Calculated properties

Task: estimate the r²SCAN+rVV10 result for the reaction GeH3CH3(g) → GeH2CH3* + H* (dissociative adsorption; GeH2CH3 goes to the Si rest atom and H to the Si adatom) at an adatom and the nearest rest atom (bare Si and bare Si) on bare Si(111)-(2×2) surface with adatoms (lateral cell area of 1.54 nm²) (remark: this method missed its lab check on barriers).
Answer: surface reaction barrier from the adsorbed reactant, E$_{act}$ 0.76 eV, apparent activation energy (TS relative to the separated reactants) 0.43 eV, backward reaction barrier 2.56 eV and max(E$_{j}$ − E$_{i}$) over all states i and later states j of the reaction path 0.76 eV

Q: What does DD-PBE0 on HSE06 geometries give for S on P's site next to a vacancy of In in zinc-blende InP (space group F-43m) (charge 0, spin 1, about Cs symmetry, nucleus: In with 4 P at 2.54 to 2.56 Å, 2.55 Å from the atom with the most spin, mean of 2 alike) (remark: the ground state is unsure; the isotropic part lacks core polarization)?
A: The isotropic part of the ¹¹⁵In hyperfine interaction is -49.3 MHz and the ¹¹⁵In anisotropic HF coupling A$_{aniso}$ (A∥ = A$_{iso}$ + 2A_aniso) is -1.07 MHz.

Q: What does r²SCAN give for K$_{i}$ migration in cubic boron nitride (path: the lowest for long-range travel, charge +1) (remark: a rival form or path lies close; not checked against measurements)?
A: The migration energy E$_{m}$ at ΔV/V$_{0}$ = -1.5% (hydrostatic) is 1.547 eV, the migration energy E$_{m}$ at ΔV/V$_{0}$ = +1.5% (hydrostatic) is 1.385 eV, the lowest migration barrier over all orientations under -2% biaxial strain in the (001) plane is 1.496 eV, the lowest migration barrier over all orientations under +2% biaxial strain in the (001) plane is 1.232 eV, the migration energy at -1% strain under uniaxial stress along [110], most favorable orientation is 1.557 eV and the migration energy at +1% strain under uniaxial stress along [110], most favorable orientation is 1.461 eV.

Task: estimate the B3LYP-D4/C-PCM with 12 explicit outer waters result for aqueous [Pd(C2O4)2]²⁻ (square planar, singlet, ligand bound by 4 carboxyl O; ligand, in any protonation state: oxalate).
Answer: mean Pd–O_carboxyl distance 2.022 Å, no. of H-bonds donated to outer H₂O 0.00 and number of solute–outer water hydrogen bonds with the solute as acceptor 9

Task: estimate the RPBE on rescaled r²SCAN geometries result for interstitial O in TaSi2 (space group P6222) (most stable site, O taken from O2 gas) (remark: not checked against measurements).
Answer: solution energy without ZPE correction 0.40 eV and energy of solution corrected for zero-point vibrations using r2SCAN frequencies 0.44 eV

Task: estimate the TASK on r²SCAN+rVV10 geometries result for 2H-WS$_{2}$ (P63/mmc) containing 2.3×10²¹ cm⁻³ substitutional Te_S defects (6.25% of S sites) (non-SOC calculation, bulk layered phase, ordered array of charge-neutral dopants, undoped lattice constants from r2SCAN+rVV10) (remark: not checked against measurements).
Answer: number of mobile carriers per dopant in the bands of the host 0.00

Q: What does harmonic transition-state theory on optB88-vdW//rev-vdW-DF2 give for the reaction Ru(dmpd)2* → Ru(CH3C(CH)CHC(CH2)CH3)(dmpd)* + H* on Ru(10-15) precovered with 1.2 dmpd per nm² (1.69 nm² cell, dmpd: 2,4-dimethylpentadienyl) (remark: the same calculation in rev-vdW-DF2 missed its lab check on clean surfaces' barriers; an adsorbed state may be short-lived; may be too fast, as any rise to the separated fragments isn't counted)?
A: The log10 of the forward rate constant in s⁻¹ at 200 °C is 10.2, the log10 of the forward rate constant in s⁻¹ at 300 °C is 10.7 and the log10 of the forward rate constant in s⁻¹ at 400 °C is 11.1.

Task: estimate the LAK on r²SCAN geometries result for Te-substituted GaP (F-43m, P-site dopant fraction 6.25%, dopant concentration 1.5×10²¹ cm⁻³) (neutral dopants in a periodic supercell, undoped r2SCAN lattice parameters, without SOC) (remark: not checked against measurements).
Answer: n/N$_{D}$ 1

Task: estimate the r²SCAN+rVV10 result for the Ta_2 cluster supported on bare rutile TiO$_{2}$(110) (remark: depends on the slab's thickness; this method missed its lab check; reactions weren't searched for, so a lower one may exist).
Answer: energy of the surface-bond-breaking configuration relative to the lowest-energy intact configuration -2.01 eV

Task: estimate the PBEsol ΔSCF on r²SCAN+rVV10 geometries result for a surface O atom (bonded to 5 La; 3.3 Å below the adsorbate-free surface's top heavy atom) beside reacted Cl2 (split into 2 × Cl (on La)) on (0001) face of hexagonal-phase La$_{2}$O$_{3}$ after hydroxylation, with OH at an areal density of 10.0 nm⁻² (adsorbate coverage of 0.83 per nm²) (remark: its lab check passed, but had no case like this; one of several forms of this termination; the surface is metastable, as it has a lower form; other products may be lower; a little less sure, as it converged slowly).
Answer: O 1s BE (vs. E$_{vac}$ of the adsorbate-free surface, one-point calibration to experiment) 532.03 eV

Task: estimate the optB88-vdW//rev-vdW-DF2 result for the reaction Rh(EtCp)(CO)2(g) → Rh(s) + cyclo[C(CHCH3)CHCHCHCH](g) + 2 CO(g) + 1/2 H2(g) (remark: this method missed its lab check, putting depositions too far uphill).
Answer: reaction energy (electronic) 2.43 eV, reaction Gibbs energy at 200 °C with all gaseous species at partial pressures of 1 bar 0.44 eV, reaction Gibbs energy at 300 °C with all gaseous species at partial pressures of 1 bar 0.07 eV and reaction Gibbs energy at 400 °C with all gaseous species at partial pressures of 1 bar -0.28 eV

Q: What does PBEsol on rescaled r²SCAN geometries give for an additional Ar atom in a-Ta$_{36}$Si$_{14}$N$_{50}$ (mean over cells, most stable site half filled in equilibrium with ideal Ar gas) (remark: not checked against measurements; the glass itself settled at a site, which makes this unsure; a most stable site has a host atom moved to another place, and a lower one may have been missed; a learned potential made the glass)?
A: The base-10 logarithm of the gas pressure in bar at 25 °C is 46.5, the base-10 logarithm of the gas pressure in bar at 100 °C is 38.5 and the base-10 logarithm of the gas pressure in bar at 400 °C is 24.3.

Q: What does PBEsol give for the band of the O-H stretch of OH bonded to Al (one mode per cell) on AlN(0001) surface with 75% of the surface Al sites terminated by OH and 25% by H$_{2}$O (A$_{cell}$ = 1.0 nm²) (remark: not checked against measurements; the slab has an unscreened polarization field; rough, from few k-points)?
A: The per-cell infrared absorption intensity summed over x and y in the surface plane is 41 km/mol.

Task: estimate the DD-r²SCAN result for the (F$_{N}$ + As$_{N}$) complex in wurtzite gallium nitride (space group P6$_{3}$mc) (spin magnetic moments of 1 and 0 μB in charge states +1 and 0, respectively) (remark: one charge is never the lowest (negative U); from an extrapolated curve; such barriers missed their lab check, and real ones can be far lower).
Answer: classical barrier to hole trapping by the defect in charge state 0, from configuration-coordinate curves 0.61 eV

Q: What does r²SCAN+rVV10 give for an isolated Pt adatom at the B-type step (triangular microfacet) on Ag(111) (remark: the adatom is metastable, as it's lower once it enters or rearranges the surface)?
A: The distance to the nearest Ag atom at the step's foot is 2.63 Å, the q$_{Bader}$ at the step foot is -0.49 e and the size of the Hirshfeld local spin moment at the step foot is 0.00 Bohr magnetons.

Q: What does detailed balance with unit sticking on rev-vdW-DF2 give for CH$_{3}$ adsorbed on the Al/Cu-terminated (101) surface of θ-CuAl$_{2}$ (remark: this method missed its lab check on binding energies)?
A: The log10(k$_{d}$/s⁻¹) for desorption at 200 °C is -6.5, the log10(k$_{d}$/s⁻¹) for desorption at 300 °C is -2.7 and the log10(k$_{d}$/s⁻¹) for desorption at 400 °C is 0.0.

Task: estimate the HSE06 on r²SCAN geometries result for rutile GeO$_{2}$ (P42/mnm) with W/(W+Ge) = 6.25% (2.2×10²¹ cm⁻³) (neutral dopants in periodic images, cell of undoped host at r2SCAN, D$_{2h}$, no SOC) (remark: not checked against measurements; another form is close in energy, and other methods may prefer it).
Answer: mean energy of the lowest W d minority-channel level in the conduction band above the VB edge 5.38 eV, E$_{min}$(W d, minority spin, CB) − E$_{VBM}$ 5.36 eV, maximum energy of the lowest minority-spin W d-like conduction-band resonance above E$_{VBM}$ 5.41 eV, percent occupancy of the lowest minority-spin W d resonant level in the conduction band 0.0 % and percentage of the lowest minority-spin W d level in the conduction band residing on W 67 %

Q: What does r²SCAN+rVV10 give for ZrO$_{2}$ (polar orthorhombic, No. 29) doped with Ca and Mo on 6.25% and 6.25% of the cation sites respectively (fully relaxed, one Zr$_{28}$Ca$_{2}$Mo$_{2}$O$_{64}$ SQS, uniform switching through the tetragonal P4_2/nmc structure) (remark: not checked against measurements; probably an upper bound)?
A: The energy barrier for polarization reversal is 18.0 meV per formula unit.

Q: What does r²SCAN on HSE06 geometries give for the (Sc$_{Hf}$ + N$_{O}$) complex in m-hafnia (charge +1, spin 1/2, on the O site with 3 Hf at a mean 2.08 Å, about C1 symmetry, nucleus: O with 3 Hf at 2.05 to 2.11 Å, 2.72 Å from the atom with the most spin) (remark: in a test radical the isotropic part was over 25% off the all-electron value)?
A: The ¹⁷O isotropic hyperfine coupling constant is -11.0 MHz and the A$_{dip}$(¹⁷O) (A∥ = A$_{iso}$ + 2A_dip) is -5.51 MHz.

Q: What does HSE06 on r²SCAN geometries give for H-free amorphous silicon oxycarbide (9% C) with one extra Co atom (charge q = +1, average of all cells) (remark: not checked against measurements; the glass is a bond-switching model)?
A: The diffusion barrier for 10 Å of travel starting at the global-minimum site is 0.88 eV.

Q: What does r²SCAN+rVV10 give for a (110) SrTiO$_{3}$/SrZrO$_{3}$ perovskite SL (alternating blocks of 3 and 1 cation layers, unstressed cell, SG P21) (remark: not checked against measurements)?
A: The CN_eff(Ti) is 5.6, the largest titanium shift from the ideal position is 0.19 Å, the mean distance between zirconium and its coordinating neighbours is 2.062 Å, the shortest Zr bond length is 2.027 Å, the CN_eff(Zr) is 6 and the largest zirconium shift from the ideal position is 0.03 Å.

Task: estimate the r²SCAN ΔSCF result for an O atom (neighbours Zn at 1.96 Å (which has 4 O), Zn at 2.01 Å (4 O), Zn at 2.04 Å (4 O), In at 2.17 Å (3 O); 2.91 Å from the defect) at an O vacancy (charge 0; the missing O was bonded to 2 In and 2 Zn; nearest metals In at 1.7 Å, Zn at 1.9 Å, Zn at 2.1 Å, In at 2.9 Å and Zn at 3.2 Å) in a-In-Zn-O (cation ratio In:Zn = 1:5) (remark: not checked against measurements; a learned potential made the glass; it may ionize in a larger cell).
Answer: O 1s XPS binding energy shift vs. the mean over O atoms in the defect-free film -0.39 eV

Q: What does HSE06 on r²SCAN+rVV10 geometries give for Sc-doped Pbcn HfO$_{2}$ (6.25 cat.% Sc) with compensating O vacancies on 1.56% of O sites (epitaxially strained to the (001) plane of the polar phase at 0% biaxial strain, in its own lowest-energy orientation, single Hf$_{30}$Sc$_{2}$O$_{63}$ SQS) (remark: not checked against measurements)?
A: The theoretical VBM–CBM gap (counting any defect levels) is 5.4 eV.

Q: What does binary-encounter-Bethe (BEB) theory on G0W0 levels//ωB97X-D3(BJ) give for gaseous IrCp(SMe2) (name: (cyclopentadienyl)(dimethyl sulfide)iridium) (remark: not checked against measurements; a ground state's spin is unsure)?
A: The total electron impact ionisation cross-section at 8 eV is 1.24 Å², the total electron impact ionisation cross-section at 10 eV is 3.41 Å², the total electron impact ionisation cross-section at 12 eV is 5.86 Å², the total electron impact ionisation cross-section at 15 eV is 9.83 Å², the total electron impact ionisation cross-section at 20 eV is 16.8 Å² and the total electron impact ionisation cross-section at 30 eV is 26.0 Å².

Q: What does HSE06 give for the Ru$_{Al}$ defect in magnesium aluminate spinel (chemical potentials referenced to the elemental phases) (remark: a hybrid suits this metal reservoir poorly; not checked against measurements)?
A: The formation energy with the Fermi level at midgap is 5.86 eV, the defect charge state q (E$_{F}$ at midgap) is 0.00 e, the formation energy at the VBM for charge state +2 is 1.88 eV, the formation energy at the VBM for charge state +1 is 3.08 eV, the formation energy at the VBM for charge state 0 is 5.86 eV and the formation energy at the VBM for charge state -1 is 10.28 eV.

Task: estimate the HSE06//r²SCAN+rVV10 result for the reaction HCl(g) → Cl(surface) + 1/2 H2(g) on 4H-SiC(11$\bar{2}$0), clean before adsorbing 1.9 Cl nm⁻² (A = 1.07 nm² per surface cell) (remark: r2SCAN+rVV10 missed its lab check on metals).
Answer: mean energy of reaction for building up this coverage from zero -1.15 eV

Q: What does PBEsol ΔSCF on r²SCAN+rVV10 geometries give for an N atom (in C7H13N2Ti; bonded to 2 H and Ti; accepting an H bond from N, donating an H bond to N) of the adsorbed product of the step N-Ti(C5H5)(NMe2)2* + NH3 → N-Ti(C5H5)(NH2)(NMe2)* + HNMe2 (earlier: TiCp(NMe2)3 binds at N-H and loses NMe2 as HNMe2) on NH/TiN(111) (1 ML, bulk-continuation N sites) (adsorbate coverage of 1.08 per nm²) (remark: its lab check passed, but had no case like this; an idealized termination; the product may have lower forms; the hole is probably overscreened in this small cell)?
A: The N 1s BE (vs. E$_{F}$, one-point calibration to experiment) is 398.20 eV and the N 1s binding energy shift relative to the substrate peak is 0.76 eV.

Task: estimate the LAK with a full core hole on r²SCAN geometries result for the mean spectrum of 8 random O atoms in amorphous oxide with a metal composition of In:Ga:Zn = 1:3:2 (pristine, quenched model 6, 1 eV broadening, energies calibrated against the measured ZnO peak) (remark: not checked against measurements; a learned potential made the glass).
Answer: O K-edge σ$_{abs}$ at peak 1 of 2 1.12 Mb and maximum cross-section σ$_{max}$ of O K-edge absorption peak 2 of 2 0.37 Mb

Q: What does binary-encounter-Bethe (BEB) theory on G0W0 levels//ωB97X-D3(BJ) give for gaseous SH(OEt) (name: ethoxohydridosulfur) (remark: not checked against measurements)?
A: The total electron impact ionisation cross-section at 10 eV is 0.0785 Å², the total electron impact ionisation cross-section at 12 eV is 0.500 Å², the total electron impact ionisation cross-section at 15 eV is 1.55 Å², the total electron impact ionisation cross-section at 20 eV is 4.02 Å², the total electron impact ionisation cross-section at 30 eV is 7.74 Å² and the total electron impact ionisation cross-section at 50 eV is 10.8 Å².

Q: What does HSE06 on r²SCAN+rVV10 geometries give for hexagonal wurtzite Al$_{0.67}$Sc$_{0.33}$N with 4.17% anion-site P doping (stress-free, single Al$_{32}$Sc$_{16}$P$_{2}$N$_{46}$ special quasirandom structure, lowest-barrier path found without constraints for polarization reversal in 48 formula units) (remark: not checked against measurements)?
A: The energy barrier for polarization reversal is 57.2 meV per formula unit.

Q: What does CCSD(T)//ωB97X-D3(BJ) give for the gas-phase abstraction SiH(CH3)3 + CF3 → Si(CH3)3 + CHF3?
A: The enthalpy of reaction at 298 K is -51.4 kJ mol⁻¹.

Task: estimate the r²SCAN+rVV10 result for the adjacent Co_W–O_Se complex in free-standing monolayer 2H-WSe$_{2}$ (remark: not checked against measurements).
Answer: formation energy when neutral (from hcp Co, O2 gas, bcc W and solid Se) 1.14 eV